Simulation summary

## zinc-blende CdS [F-43m], interstitial Co, with the pure elements as reservoirs
rev-vdW-DF2 with HSE06 band edges results
remark: a lower state may be missing; not checked against measurements
formation energy with the Fermi level at midgap: 1.65 eV
thermodynamically stable charge state at EF = E_VBM + Eg/2: 2 e

## cubic Ir (iridium) [Fm3̄m], N_i-O_Ir defect pair (O off-center), 108-site supercell, N–O distance 5.10 Å, no shared host neighbors, N coordinated by 4 Ir and O by 3 Ir
RPBE on rescaled r2SCAN geometries results
remark: not checked against measurements; may include binding to the vacancy beside O; the interaction reaches far, so further shells and periodic images may matter
Eb (positive if bound): 0.215 eV

## (0001) plane of graphite, one impact of a neutral 14 eV Ar atom, approach at 60° from perpendicular, extrapolated incoming path passing two first-layer C atoms at 1.74 and 1.03 Å, target temperature 0 K, depth increasing inward from the highest host atom
r2SCAN molecular dynamics results
remark: one trajectory, not a mean
E_kin of the slab at 168.2 fs: 2.25 eV

## pristine Mo(110), O atom (in C4O4W; bonded to C) of the adsorbed product of the step W(CO)5* → W(CO)4* + CO* (earlier: W(CO)6 dissociates at its bond to CO), 0.89 nm⁻² coverage
r2SCAN ΔSCF on r2SCAN+rVV10 geometries results
remark: its lab check passed, but had no case like this; the product may have lower forms; a charge-transfer final state, so the main line may lie higher
binding energy of the O 1s photoemission line (zero at the Fermi level, calibrated using one measured line): 532.21 eV

## layered hexagonal (held flat) GaN with B on 6.25% of the cation sites, stress-free, one quasi-random Ga45B3N48 cell
PBEsol results
remark: not checked against measurements
cell length a: 3.235 Å
c-axis lattice constant: 4.908 Å

## baddeleyite (zirconium(IV) oxide), Al atom occupying a Zr lattice site complexed with a F atom occupying an O lattice site, charge 0, on the O site with 3 Zr at 2.05 to 2.16 Å, atom: F with 2 Zr at 2.20 to 2.27 Å, 1 Al at 2.36 Å and 5 O at 2.61 to 2.80 Å, part of the defect
HSE06 ΔSCF on r2SCAN geometries results
remark: such values missed their lab check, which had only other elements
F 1s core-level shift with respect to F_O in the +1 charge state: -1.07 eV

## TiO₂ (rutile phase, 8-f.u. supercell, 1 Ti replaced with Zr), (110) film clamped to the lattice of RuO2, space group P1, the ideal rutile cell's axes a ≤ b, single domain at 0 K and fixed strain
r2SCAN+rVV10 with PBEsol's Born charges and ε∞ results
remark: this method missed its lab check; a very soft mode makes the permittivity uncertain normal to the film; functionals give different space groups; for one orientation of the dopants; the cell is polar, so this may be a frozen ferroelectric's response; undoped rutile TiO2 comes out much too soft
mean static relative permittivity: 630
static dielectric constant perpendicular to the film: 276
total (electronic + ionic) dielectric constant along a: 238
static κ along the b axis: 286
c-axis static κ: 1360

## non-crystalline Al₂O₃, reaction Al-O + H2 → Al-H + H-O of one molecule with one Al-O bond, single site chosen for a low-energy TS and product: bond length 1.83 Å, Al under attack bound to 5 O, departing O bound to 3 Al with angles of 118° and 148° to that bond
r2SCAN+rVV10 results
remark: this method missed its lab check on reaction energies; a learned potential made the glass; other bonds change too; the search is unsure in glasses with a metal; includes a lasting rearrangement of the glass
energy change on reaction, starting from the free gas and the gas-free glass (negative when favoured): 0.41 eV

## Al3V [I4/mmm], V on Al's site, the 2b Al site, D022 structure
r²SCAN results
remark: it's magnetic in only some functionals
ΔV_rel, 256-site supercell: 0.3 Å³
d_min(defect–V): 2.68 Å
V defect site moment along the supercell's total magnetic moment: 0.86 μB

## amorphous SiO2 with 4.1 OH per nm², Mo(CO)6 adsorbed on a full inhibitor layer of CF3COOH (bound by CF3COOH + OH* → C2O2F3* + H2O; 3.4 per nm²), 1.45 nm² cell, gas at 10 Pa
transition-state theory on r2SCAN+rVV10 results
remark: not checked against measurements; one patch of a glass that a learned potential made; the slab has a lower form; with estimated vibrations
log10 θeq of the intact molecule at 250 °C, neglecting reactions: -7.4

## Si(100)-(2×1) fully terminated by H–Si–Si–NH₂ dimers, all oriented the same way along the row, reaction N-H* + Zr(NMe2)4 → N-Zr(NMe2)3* + HNMe2 (first ligand exchange), cell area 1.18 nm²
transition-state theory on rev-vdW-DF2//r2SCAN+rVV10 results
remark: r2SCAN+rVV10 missed its lab check on barriers
lg(k/s⁻¹) for passage over the barrier from the adsorbed state at 100 °C: 7.1
lg(k/s⁻¹) for passage over the barrier from the adsorbed state at 200 °C: 8.1
lg(k/s⁻¹) for passage over the barrier from the adsorbed state at 300 °C: 8.7
lg(k/s⁻¹) for passage over the barrier from the adsorbed state at 400 °C: 9.1

## third transition state in the aqueous cleavage of the Si-O bond of Si(CH=CH2)(OH)2-OSiH3 (a cluster model of a low-k film or a silane's monolayer) by HF, 3 further explicit waters, etchant at 1 mol/L, associative path; at this point: Si-O breaks
ωB97M-V/SMD//B3LYP-D4 results
Wiberg bond index (WBI) for the Si-O bond to the departing group: 0.23
IAO-derived charge of the silicon center: 1.83 e
q_IAO(leaving O): -0.87 e